{"formula": "amorphous SiO2 surface with an OH density of 4.1 nm⁻²", "case": "reaction [C2H3O2]* + HfCp2Cl2 → Cl* + [C2H3O2]Hf(C5H5)2Cl (HfCp2Cl2 = dichlorobis(cyclopentadienyl)hafnium) at a full inhibitor layer of acetic acid (bound by AcOH + OH* → C2H3O2* + H2O; 3.4 per nm²), 1.45 nm² cell, gas at 10 Pa", "xc": "transition-state theory on rev-vdW-DF2//r2SCAN+rVV10", "remark": "not checked against measurements; a spectator ligand has slipped on or left its metal; from a constrained structure, not a true saddle; one patch of a glass that a learned potential made; the slab has a lower form; with estimated vibrations", "log10(r_net / s⁻¹) per site at 150 °C, competing reactions neglected": -20.4, "log10(r_net / s⁻¹) per site at 250 °C, competing reactions neglected": -17.1, "log10(r_net / s⁻¹) per site at 350 °C, competing reactions neglected": -14.8}
{"formula": "amorphous HfO2 with 6.7 OH per nm²", "case": "reaction O-H* + Hf(MeCp)2Me(OMe) → O-Hf(MeCp)2(OMe)* + CH4 (Hf(MeCp)2Me(OMe) = methoxo(methyl)bis(methylcyclopentadienyl)hafnium), 1.19 nm² cell, gas at 10 Pa", "xc": "transition-state theory on rev-vdW-DF2//r2SCAN+rVV10", "remark": "this method missed its lab check on sticking probabilities; a lower path may exist; one patch of a glass that a learned potential made; with estimated vibrations", "log10(r_net / s⁻¹) per site at 150 °C, competing reactions neglected": 0.1, "log10(r_net / s⁻¹) per site at 250 °C, competing reactions neglected": -0.8, "log10(r_net / s⁻¹) per site at 350 °C, competing reactions neglected": -1.4, "log10(r_net / s⁻¹) per site at 450 °C, competing reactions neglected": -1.9}
{"formula": "a-Si3N4 with 4.3 NH2/nm² and 4.3 NH/nm²", "case": "reaction Mo(MeCp)(CO)2(NO) → Mo(MeCp)(CO)(NO)* + CO (Mo(MeCp)(CO)2(NO) = dicarbonyl(methylcyclopentadienyl)(nitrosyl)molybdenum) at a full inhibitor layer of acetic acid (bound by AcOH + NH2* → C2H3O2* + NH3; 4.3 per nm²), 1.16 nm² cell, gas at 10 Pa", "xc": "transition-state theory on ωB97M-V//r2SCAN+rVV10", "remark": "not checked against measurements; an unconfirmed saddle; its edge-sharing tetrahedra may be unusually reactive; one patch of a glass that a learned potential made; the slab has a lower form; with estimated vibrations", "log10(r_net / s⁻¹) per site at 150 °C, competing reactions neglected": -19.9, "log10(r_net / s⁻¹) per site at 250 °C, competing reactions neglected": -16.4, "log10(r_net / s⁻¹) per site at 350 °C, competing reactions neglected": -14.0}
{"formula": "amorphous Al2O3 with 7.2 OH per nm²", "case": "reaction C4H12NOSi* + H2O → C4H13NOSi + OH* at a full inhibitor layer of bis(dimethylamino)dimethylsilane (bound by SiMe2(NMe2)2 + H* → SiC4H12N* + C2H7N; 1.8 per nm²), 1.11 nm² cell, gas at 10 Pa", "xc": "transition-state theory on rev-vdW-DF2//r2SCAN+rVV10", "remark": "r2SCAN+rVV10 missed its lab check on layers' densities and losses; one patch of a glass that a learned potential made; the slab has a lower form", "log10(r_net / s⁻¹) per site at 150 °C, competing reactions neglected": -5.1, "log10(r_net / s⁻¹) per site at 250 °C, competing reactions neglected": -3.9, "log10(r_net / s⁻¹) per site at 350 °C, competing reactions neglected": -3.1, "log10(r_net / s⁻¹) per site at 450 °C, competing reactions neglected": -2.6}
{"formula": "clean W(110)", "case": "reaction HfCl4 → HfCl3* + Cl* at a full inhibitor layer of 1,3-diisopropylimidazol-2-ylidene (bound by IiPr → C9H15N2* + ½ H2; 1.3 per nm²), less one molecule per cell,, 1.48 nm² cell, gas at 10 Pa", "xc": "transition-state theory on r2SCAN+rVV10", "remark": "not checked against measurements; from a constrained structure, not a true saddle; the product can fall back, so it assumes a further step that takes 1 s; with estimated vibrations", "log10(r_net / s⁻¹) per site at 150 °C, competing reactions neglected": -4.9, "log10(r_net / s⁻¹) per site at 250 °C, competing reactions neglected": -3.8, "log10(r_net / s⁻¹) per site at 350 °C, competing reactions neglected": -3.1}
{"formula": "clean Ru(0001)", "case": "reaction HfCp(NMe2)3 → Hf(C5H5)(NMe2)2* + NMe2* (HfCp(NMe2)3 = (cyclopentadienyl)tris(dimethylamido)hafnium), 1.01 nm² cell, gas at 10 Pa", "xc": "transition-state theory on optB88-vdW//r2SCAN+rVV10", "remark": "r2SCAN+rVV10 missed its lab check on sticking probabilities; crowded by its periodic images; the product can fall back, so it assumes a further step that takes 1 s; with estimated vibrations", "log10(r_net / s⁻¹) per site at 150 °C, competing reactions neglected": -6.4, "log10(r_net / s⁻¹) per site at 250 °C, competing reactions neglected": -5.2, "log10(r_net / s⁻¹) per site at 350 °C, competing reactions neglected": -4.5, "log10(r_net / s⁻¹) per site at 450 °C, competing reactions neglected": -5.2}